Computed values

PET-OMat-S (machine-learned potential) predicts that Li16Nb2N8O in R-3 (+0.75% biaxial strain in the (11-20) plane) has an E(ε) − E(0) of 0.567 meV per atom and an average in-plane normal stress (+ tensile, − compressive) of 1.215 GPa. DFT-PBE predicts that Cr2Hf in Fd-3m (remark: without LO-TO splitting) has a highest Γ-point phonon frequency of 344 1/cm.